| compound | symmetry | functional | Pd 4d orbital occupancy per atom | mean energy of the filled palladium 4d states measured from the Fermi level [eV] | Au 5d orbital occupancy per atom | mean energy of the filled gold 5d states measured from the Fermi level [eV] | In 5s orbital occupancy per atom | mean energy of the filled indium 5s states measured from the Fermi level [eV] |
|---|---|---|---|---|---|---|---|---|
| Pd3Au12In | P4/mmm | r2SCAN | 9.5 | -2.07 | 9.7 | -4.28 | 1.3 | -6.49 |